[hybrid DFT (HSE06)] Sc2As (P4/nmm): average DOS within approximately ±0.2 eV of the Fermi level = 0.600 states/eV per atom, isotropic shear modulus μ (Hill approximation) = 64.42 GPa, Young's modulus (Voigt–Reuss–Hill average) = 156.3 GPa, C11 = 156.9 GPa, C12 = 55.30 GPa, C13 = 44.30 GPa
[PBEsol+SOC] Au3 Cr1 (Pm3̄m, cubic): average DOS within approximately ±0.2 eV of the Fermi level = 0.490 states/eV per atom, largest on-site spin moment = 3.695 μ_B, largest orbital moment magnitude on any atom = 0.038 μ_B
[TM] Nb4CN3 (Pm): average DOS within approximately ±0.2 eV of the Fermi level = 0.448 states/eV per atom
[DFT (r2SCAN)] C2 Ti3 (R3̄c, rhombohedral), at the lattice parameters of Mo₃C₂: average DOS within approximately ±0.2 eV of the Fermi level = 0.573 states/eV per atom
[DFT (r2SCAN)] BaFe2PAs (I4mm), -0.75% uniaxial strain along [100]: average DOS within approximately ±0.2 eV of the Fermi level = 0.557 states/eV per atom, ΔE vs. the undeformed cell = 0.469 meV/atom, uniaxial stress σ (positive in tension) = -1.101 GPa
[DFT (PBEsol)] Ag3 F2 Se1 (Immm, orthorhombic): average DOS within approximately ±0.2 eV of the Fermi level = 0.235 states/eV per atom, isotropic shear modulus μ (Hill approximation) = 5.95 GPa, Young's modulus (Voigt–Reuss–Hill average) = 17.35 GPa, polycrystalline Poisson's ratio ν (Hill average) = 0.458, polycrystalline longitudinal sound velocity = 3.195 km s⁻¹, transverse acoustic velocity v_T in polycrystalline form = 0.893 km s⁻¹
[DFT (r2SCAN)] C1 Mn2 (Pnnm, orthorhombic): average DOS within approximately ±0.2 eV of the Fermi level = 0.444 states/eV per atom, spin polarization P close to the Fermi level = -14.47 %, largest on-site spin moment = 2.681 μ_B
[hybrid DFT (HSE06)] Co2 Ir1 Zn1 (P4/mmm, tetragonal): average DOS within approximately ±0.2 eV of the Fermi level = 0.321 states/eV per atom, spin polarization P close to the Fermi level = -50.78 %, largest on-site spin moment = 2.207 μ_B
[HISS] C5 V4 W1 (P6̄m2, hexagonal): average DOS within approximately ±0.2 eV of the Fermi level = 0.654 states/eV per atom
[OFR2] trigonal BaSi2 (P-3m1), +2.4% uniaxial strain along [0001], other dimensions held: average DOS within approximately ±0.2 eV of the Fermi level = 0.270 states/eV per atom, Fermi velocity averaged over the Fermi surface = 5.333 10⁵ m/s, uniaxial stress σ (positive in tension) = 1.849 GPa
[optB86b-vdW] Mn3 N1 (P6₃22, hexagonal) (remark: not the ground state): average DOS within approximately ±0.2 eV of the Fermi level = 1.281 states/eV per atom, spin polarization P close to the Fermi level = 18.70 %, largest on-site spin moment = 0.909 μ_B
[hybrid DFT (HSE06)] anti-CdCl2-type Y₂C: average DOS within approximately ±0.2 eV of the Fermi level = 0.566 states/eV per atom, Fermi velocity averaged over the Fermi surface = 2.234 10⁵ m/s
[revTPSS] Cd1 La1 Y1 (Cmcm, orthorhombic): average DOS within approximately ±0.2 eV of the Fermi level = 0.948 states/eV per atom
[OFR2] VTa2W3 (P4/mmm): average DOS within approximately ±0.2 eV of the Fermi level = 0.815 states/eV per atom
[DFT (r2SCAN)] ScZrO (P4/nmm): average DOS within approximately ±0.2 eV of the Fermi level = 0.664 states/eV per atom, intraband plasma frequency ω_p (isotropic average) = 3.669 eV, intraband plasma energy for polarisation parallel to the basal plane = 3.602 eV, free-carrier plasma energy in the c direction = 3.800 eV, directionally averaged resistivity–mean free path product = 12.63 10⁻¹⁶ Ω m², basal-plane resistivity scaling figure of merit (ρ_0λ) = 13.21 10⁻¹⁶ Ω m²
[DFT (r2SCAN)] N2 V3 (R3̄c, rhombohedral), at the lattice parameters of Nb₃N₂: average DOS within approximately ±0.2 eV of the Fermi level = 0.863 states/eV per atom
[DFT (PBEsol)] V4Ta (R-3m): average DOS within approximately ±0.2 eV of the Fermi level = 1.624 states/eV per atom, isotropic shear modulus μ (Hill approximation) = 42.55 GPa, Young's modulus (Voigt–Reuss–Hill average) = 119.1 GPa, C11 = 247.6 GPa, C12 = 173.8 GPa, C13 = 169.3 GPa
[DFT (r2SCAN)] Cd1 Ga2 Zr1 (P4/mmm, tetragonal), at 1.5 gigapascals: average DOS within approximately ±0.2 eV of the Fermi level = 0.276 states/eV per atom, Fermi velocity averaged over the Fermi surface = 8.037 10⁵ m/s
[r2SCAN+SOC] C1 Nb1 V1 (P2₁/m, monoclinic): average DOS within approximately ±0.2 eV of the Fermi level = 0.438 states/eV per atom
[BEEF-vdW] Au4 Ba2 Ga1 In2 Zn1 (C222, orthorhombic), +2% (001) biaxial strain, out-of-plane dimension fixed: average DOS within approximately ±0.2 eV of the Fermi level = 0.576 states/eV per atom, ΔE vs. the undeformed cell = 5.187 meV/atom, average in-plane stress (tensile positive) = 1.649 GPa
[hybrid DFT (HSE06)] Ge1 La2 Ru2 Si1 (P4mm, tetragonal): average DOS within approximately ±0.2 eV of the Fermi level = 0.648 states/eV per atom, isotropic shear modulus μ (Hill approximation) = 44.14 GPa, Young's modulus (Voigt–Reuss–Hill average) = 109.5 GPa, C11 = 191.6 GPa, C12 = 71.08 GPa, C13 = 34.72 GPa
[DFT (PBEsol)] Ga1 In1 P1 Sb1 (P3m1, trigonal): average DOS within approximately ±0.2 eV of the Fermi level = 0.168 states/eV per atom, Fermi velocity averaged over the Fermi surface = 3.427 10⁵ m/s
[DFT-LDA] Ge1 S2 Sn1 Te2 (P3m1, trigonal): average DOS within approximately ±0.2 eV of the Fermi level = 0.424 states/eV per atom
[vdW-DF-cx] Fe2 Mn2 Pd1 Pt1 (P2/m, monoclinic), at the lattice parameters of Mn₂Fe₂PdNi: average DOS within approximately ±0.2 eV of the Fermi level = 1.037 states/eV per atom, spin polarization P close to the Fermi level = 0.43 %, largest on-site spin moment = 3.133 μ_B